{"formula": "Zr3Ir2Pd", "sg": "Cmmm, No. 65", "xc": "r2SCAN meta-GGA", "per-atom electron population of the occupied Zr(4d) states": 3.0, "centroid of the occupied Zr 4d PDOS (EF = 0) [eV]": -3.06, "per-atom electron population of the occupied Ir(5d) states": 8.0, "centroid of the occupied Ir 5d PDOS (EF = 0) [eV]": -3.45, "per-atom electron population of the occupied Pd(4d) states": 9.2, "centroid of the occupied Pd 4d PDOS (EF = 0) [eV]": -3.81}
{"formula": "Y4RuAg3", "sg": "P4/mmm, No. 123", "xc": "r2SCAN meta-GGA", "per-atom electron population of the occupied Y(4d) states": 2.1, "centroid of the occupied Y 4d PDOS (EF = 0) [eV]": -1.92, "per-atom electron population of the occupied Ru(4d) states": 7.5, "centroid of the occupied Ru 4d PDOS (EF = 0) [eV]": -1.78, "per-atom electron population of the occupied Ag(4d) states": 9.7, "centroid of the occupied Ag 4d PDOS (EF = 0) [eV]": -5.28}
{"formula": "YMnRuC2", "sg": "I-4m2, No. 119", "xc": "r2SCAN meta-GGA", "per-atom electron population of the occupied Y(4d) states": 2.0, "centroid of the occupied Y 4d PDOS (EF = 0) [eV]": -3.40, "per-atom electron population of the occupied Mn(3d) states": 5.6, "centroid of the occupied Mn 3d PDOS (EF = 0) [eV]": -3.13, "per-atom electron population of the occupied Ru(4d) states": 6.8, "centroid of the occupied Ru 4d PDOS (EF = 0) [eV]": -3.96}
{"formula": "Sc4MnZn3", "sg": "P4/mmm", "xc": "r2SCAN meta-GGA", "per-atom electron population of the occupied Sc(3d) states": 2.1, "centroid of the occupied Sc 3d PDOS (EF = 0) [eV]": -1.49, "per-atom electron population of the occupied Mn(3d) states": 5.6, "centroid of the occupied Mn 3d PDOS (EF = 0) [eV]": -2.97, "per-atom electron population of the occupied Zn(3d) states": 9.9, "centroid of the occupied Zn 3d PDOS (EF = 0) [eV]": -7.20}